Computed values

According to GGA-PBE, triclinic Si2As3PO14 (P1) has a hole effective mass mh* harmonically averaged over directions of 2.382 mₑ.